DFT results

* ZnInGaO4 (indium gallium zinc oxide) (space group R3m), In-site Ti (TiIn), ordered host, 1×10²⁰ defects per cm³ in charge state +1, excluding free-carrier scattering: HSE06 (partly with r2SCAN force constants) + T-matrix and Boltzmann transport (remark: the same calculation in r2SCAN missed its lab check on dopants that give free carriers; the defect's scattering is probably a little low; the real, disordered material conducts heat much less well) κL ∥ c at 300 K 16.3 W/(m K)
* 3C-silicon carbide (space group F-43m), P interstitial (P(i)), charge +1, defect conc. 1E20 cm-3, w/o free-carrier scattering: PBEsol (partly with r2SCAN force constants) + T-matrix and Boltzmann transport (remark: the same calculation in r2SCAN missed its lab check on dopants that give free carriers; the defect's scattering is probably a little low; may not be converged in the phonon mesh; from a small supercell, whose images affect the defect strongly) κph at 300 K for a 20 nm phonon-boundary scattering length 25.3 W/(m K), κph at 300 K for a 100 nm phonon-boundary scattering length 48.5 W/(m K), κph at 300 K for a 1000 nm phonon-boundary scattering length 77.5 W/(m K)